r2SCAN+rVV10 predicts that the reaction Si-O + CH3OH → Si-OCH3 + H-O of one molecule with one Si-O bond in Zn₂SiO₄ (amorphous) (in the product, for one typical 1.65 Å Si–O bond, with the attacked Si bonded to 4 O and the leaving O to 1 Si and 2 Zn at 90° and 161° to the bond) (remark: a learned potential made the glass; other bonds change too; the attacked bond doesn't fully break) has a distance of the departing oxygen atom from the attacked silicon atom of 1.81 Å, an internuclear distance r between the attacked silicon and the oxygen of the attacking molecule of 1.79 Å, an internuclear distance r from the transferred H to the O of the attacking molecule of 2.65 Å and a distance of the transferred hydrogen atom from the leaving oxygen atom of 1.01 Å.